The Sn_Ge defect (next to 1 Ge and 3 Si) in ordered Ge₁.₅Si₁.₅C (space group #156) (1-in-12 replacement) was studied in GFN1-xTB (tight binding), where its density of states within about 0.4 eV of the Fermi energy equals 0.234 states/eV per atom.

Within rVV10, the Nb_Ta defect in TaW₂MoN₄ (space group #164) (1-in-4 replacement) is found to have a density of states within about 0.4 eV of the Fermi energy of 0.430 states/eV per atom.

Within SCAN, the neutral V_Ir defect in LiIrGa₂ (space group #139) (32-atom supercell at +1.5% (001) epitaxial strain) is found to have a density of states within about 0.4 eV of the Fermi energy of 0.381 states/eV per atom.

Ag2Li4BiSb (space group P4/nmm) was studied in GGA-PBEsol (remark: doubtful), where its density of states within about 0.4 eV of the Fermi energy equals 0.173 states/eV per atom.

Within r²SCAN, TaNbCN (space group #160) is found to have a density of states within about 0.4 eV of the Fermi energy of 0.282 states/eV per atom.

Within r²SCAN, a sheet of GeIn₂Te₄ is found to have a density of states within about 0.4 eV of the Fermi energy of 0.218 states/eV per atom.

Within GGA-PBEsol, a neutral Ti vacancy in TiAl2 (space group Cmcm) (36-atom cell) is found to have a density of states within about 0.4 eV of the Fermi energy of 0.687 states/eV per atom.

Within r2SCAN+D3(BJ)-ATM, Pt₂Ge (space group #139) is found to have a density of states within about 0.4 eV of the Fermi energy of 0.254 states/eV per atom.

Within r2SCAN+rVV10, NiZnAs₂Te₂ (space group #31) is found to have a density of states within about 0.4 eV of the Fermi energy of 0.236 states/eV per atom.

The neutral V_Nb defect in a sheet of NbS₂ (36 atoms/cell) was studied in GGA-PBE (remark: doubtful), where its density of states within about 0.4 eV of the Fermi energy equals 0.641 states/eV per atom.

Within revTPSS, YS (space group #71) is found to have a density of states within about 0.4 eV of the Fermi energy of 0.437 states/eV per atom.

The B_N defect (site 2 of 2) in δ3-MoN (1-in-16 replacement) was studied in GGA-PBEsol, where its density of states within about 0.4 eV of the Fermi energy equals 0.460 states/eV per atom.

ordered PdGe₀.₅Si₀.₅ (space group #26) was studied in GGA-PBE, where its density of states within about 0.4 eV of the Fermi energy equals 0.295 states/eV per atom.

Within PW91, PtAu (space group #123) (remark: doubtful) is found to have a density of states within about 0.4 eV of the Fermi energy of 0.797 states/eV per atom.

Sb substituting for Si (3-fold site) in Si2CGe (space group R3m) (7.14% Sb) was studied in LDA, where its density of states within about 0.4 eV of the Fermi energy equals 0.139 states/eV per atom.

Within GGA-PBEsol, Ga₁₃C₂ (space group #166) (remark: doubtful) is found to have a density of states within about 0.4 eV of the Fermi energy of 0.245 states/eV per atom.

Within GGA-PBEsol, a sheet of TiSnS₂TeSe is found to have a density of states within about 0.4 eV of the Fermi energy of 0.334 states/eV per atom.

A sheet of PtSe₂ was studied in GFN1-xTB (tight binding) (remark: doubtful: the average over energy may be far from the value at the Fermi level itself, and can even change the other way), where its density of states within about 0.4 eV of the Fermi energy equals 0.063 states/eV per atom.

Within RPBE, Ni₃SnPbS₂ (space group #166) (remark: doubtful) is found to have a density of states within about 0.4 eV of the Fermi energy of 0.498 states/eV per atom.

Within GGA-PBE, Hf₄C₃N (space group #221) is found to have a density of states within about 0.4 eV of the Fermi energy of 0.173 states/eV per atom.

ScInNb₂S₄Se₄ (space group #8) was studied in r²SCAN, where its density of states within about 0.4 eV of the Fermi energy equals 0.201 states/eV per atom.

Within r2SCAN+SOC, the B_N defect (next to 4 Nb and 2 Ta) in ordered Ta₀.₅Nb₀.₅N (space group #44) (with 5% boron) (remark: doubtful) is found to have a density of states within about 0.4 eV of the Fermi energy of 0.204 states/eV per atom.

Pb substituting for In (next to 4 As and 2 P) in In3P2As (space group I4/mmm) (16.7% Pb) was studied in GGA-PBEsol, where its density of states within about 0.4 eV of the Fermi energy equals 0.476 states/eV per atom.

V substituting for W in NbWSe4 (space group P-3m1) (1 in 6) was studied in LDA (remark: doubtful), where its density of states within about 0.4 eV of the Fermi energy equals 0.482 states/eV per atom.